Calculated properties

Q: What does LDA give for Nb₂WVO₈ (P2/m)?
A: The density of states within about 0.4 eV of the Fermi level is 0.508 states/eV per atom, the spin polarisation near the Fermi level is 21.95 % and the largest spin moment on one atom is 0.976 μB.

Task: estimate the r²SCAN result for the neutral point defect Cuᵢ in NaSbTe₂ (R3̄m) (28-atom cell, from the pure elements).
Answer: defect formation energy 1.4 eV

Task: estimate the MEAM (force field) result for the (101) face of L10 NiCu (8.0 Å film).
Answer: surface energy 1.3 J/m²

Q: What does PBEsol give for ZrPtSi₂ (Pmn2₁)?
A: The density of states within about 0.4 eV of the Fermi level is 0.330 states/eV per atom.

Q: What does PBE give for the (101̄0) face of wurtzite LiBr (7.2 Å film)?
A: The ionization potential is 7.1 eV.

Task: estimate the r²SCAN result for the neutral point defect Heᵢ in Nb₃S₄ (P6₃/m) (28-atom cell).
Answer: density of states within about 0.4 eV of the Fermi level 0.401 states/eV per atom

Q: What does r²SCAN give for the point defect Au_Cu in SrCu₂As₂ (I4/mmm) (1 in 10)?
A: The density of states within about 0.4 eV of the Fermi level is 0.326 states/eV per atom.

Q: What does PBE give for the (010) face of Ti₂SiGe (C2/m) (3.7 Å film)?
A: The mean distance to the nearest neighbour is 2.626 Å, the distance between the film's outermost nuclei is 2.379 Å and the shortest distance between two atoms is 2.543 Å.

Q: What does LDA give for the (001) face of cassiterite (SnO₂) (8.0 Å film)?
A: The theoretical smallest direct gap is 0.369 eV.
When bulk SnO2 (tetragonal, P42/mnm) is measured, the band gap is 3.6 eV.

Q: What does SevenNet-l3i5 (machine-learned potential) give for Li₂GaAlO₄ (C222₁)?
A: The energy of formation is -2.4 eV per atom.

Q: What does PBE0 give for the neutral point defect V_In in In₄Sb₃As (P4̄3m) (32-atom cell)?
A: The largest spin moment on one atom is 0.145 μB.

Task: estimate the SevenNet-l3i5 (machine-learned potential) result for a neutral Si vacancy (site 4 of 5) in Ti8Si7Ge (C2/m) (32-atom cell, from the pure elements) (remark: doubtful: it relaxed to a cell whose proportions differ from the given one's by over 8%).
Answer: defect formation energy 1.1 eV

Q: What does r²SCAN give for the (101) face of NiIn₂ (I4/mcm) (4.2 Å film)?
A: The work function is 4.2 eV.

Q: What does PET-OMat-S+D3(BJ) (machine-learned potential) give for the point defect S_Cl in MgCl₂ (P4₂/mnm) (under -1% of biaxial strain in the (001) plane, 1 in 16)?
A: The substitution energy is 2.9 eV.

Task: estimate the LDA result for Au substituting for Cd in MgCdZnO3 (P21/m) (1 in 4) (remark: doubtful: it includes the strain energy of another functional's geometry).
Answer: substitution energy 3.4 eV

Task: estimate the PBE+D3(BJ) result for a two-dimensional (2D) nanosheet of β-GaS (2 layers).
Answer: mean distance to the nearest neighbour 2.342 Å, height between the outermost atoms 12.37 Å and mean spacing of the layers 7.732 Å